First-principles data

Calculations on In5CuPtLa [Imm2, #44] with DFT-r2SCAN yield a dNN(Cu–In) of 2.60 Å, a dNN(Pt–In) of 2.67 Å and a dNN(La–Pt) of 3.31 Å.

Calculations on C4H11N9O8 [P-1, #2] with r²SCAN+rVV10 yield a dNN(H–O) of 0.97 Å, a dNN(H–N) of 1.04 Å, a dNN(O–N) of 1.22 Å and a dNN(C–N) of 1.31 Å.